| compound | space group | case | measured | theory | remark | result |
|---|---|---|---|---|---|---|
| Ti₇Ir | #10 | - | - | EV93 | - | computed band gap Eg 0.00 eV |
| Ni₂SiGe | #225 | P = 8 GPa | - | MACE-MPA-0 (machine-learned potential) | without LO-TO splitting | highest phonon wavenumber at q = 0 (without LO–TO splitting) 250 cm⁻¹ |
| Hf3Fe | Pm-3n | - | - | DFT (PBEsol) | not the ground state | enthalpy of formation 0.13 eV per atom |
| Au5Li4 | I4/mmm | - | - | DFT (PBEsol) | - | enthalpy of formation -0.41 eV per atom |
| CO₂ | #166 | P = 0.5 GPa | - | DFT-LDA | - | computed band gap Eg 6.65 eV |
| AlInCaF₆ | #149 | - | - | DFT (PBEsol) | - | C13 22.01 GPa; C33 28.10 GPa; C44 9.56 GPa; Hill-averaged Poisson ratio 0.363; speed of sound (longitudinal, polycrystalline) 3.836 km/s; transverse wave speed cT in a polycrystalline solid 1.781 km/s |
| C₁₂H₁₀Cl₂HgN₂O₄ | #2 | - | - | DFT (r2SCAN) | - | effective mass of electrons 5.36 m0 |
| CuPt | #5 | - | CuPt (hongshiite, R-3m): density = 15.63 g/cm³ | DFT (r2SCAN) | - | lattice constant a 9.338 Å; lattice constant b 5.384 Å; lattice constant c 4.602 Å; volumetric mass density 15.76 g/cc; nearest-neighbor distance averaged over all atoms 2.632 Å; β (conventional cell) 109.6 deg |
| BiSc₂SbSe₆ | #8 | - | - | DD-PBE0 | - | computed Eg (direct) 1.393 eV |
| Pt₂VLi | #123 | - | - | TM | - | computed band gap Eg 0.00 eV |
| InSc2CSn | P4/mmm | - | - | LAK | - | enthalpy of formation -0.31 eV per atom |
| Sn₃CuNi₃ | #8 | - | - | MACE-MPA-0 (machine-learned potential) | - | Voigt–Reuss–Hill shear modulus 33.55 GPa; Young's modulus (Voigt–Reuss–Hill average) 90.06 GPa; Hill-averaged Poisson ratio 0.342; speed of sound (longitudinal, polycrystalline) 4.082 km/s; transverse wave speed cT in a polycrystalline solid 2.000 km/s; Debye temperature ΘD from the average sound velocity 260.9 K |